1. TiW [Amm2]: r2SCAN meta-GGA states at the Fermi level 0.96 per eV per atom
2. LaLuO2 [R-3m]: r2SCAN meta-GGA states at the Fermi level 0.16 per eV per atom
3. Sr2Pd4P3 [I-4m2]: r2SCAN meta-GGA states at the Fermi level 0.35 per eV per atom
4. Al<sub>2</sub>AuPd<sub>2</sub> [P4/mbm]: r2SCAN meta-GGA states at the Fermi level 0.29 per eV per atom
5. TaMnPt2 [P4/mmm]: r2SCAN meta-GGA states at the Fermi level 0.27 per eV per atom
6. Ba2Ag4Bi3Sb [P-4m2]: r2SCAN+rVV10 states at the Fermi level 0.34 per eV per atom
7. FeMo<sub>2</sub>Pt [P4/mmm]: r2SCAN meta-GGA states at the Fermi level 0.70 per eV per atom
8. La<sub>3</sub>RhSb [Pnma]: r2SCAN+rVV10 states at the Fermi level 0.81 per eV per atom
9. Ba2RuIrSi2 [P-4m2]: r2SCAN+rVV10 states at the Fermi level 0.44 per eV per atom
10. Co2NiSi2 [Pmma]: r2SCAN meta-GGA states at the Fermi level 0.43 per eV per atom
11. RhRuTe<sub>6</sub> [P-1]: r2SCAN+rVV10 states at the Fermi level 0.47 per eV per atom
12. BaCu<sub>2</sub>Zn [R-3m]: r2SCAN meta-GGA states at the Fermi level 0.60 per eV per atom
13. Zn3Ga3Al2 [P-1]: r2SCAN meta-GGA states at the Fermi level 0.32 per eV per atom
14. As<sub>4</sub>CaLa<sub>2</sub>Zr [P2/m]: r2SCAN+rVV10 states at the Fermi level 0.12 per eV per atom
15. AgNiY<sub>2</sub> [P4/mmm]: r2SCAN meta-GGA states at the Fermi level 0.77 per eV per atom
16. Hf<sub>2</sub>S [P-3m1]: r2SCAN meta-GGA states at the Fermi level 0.24 per eV per atom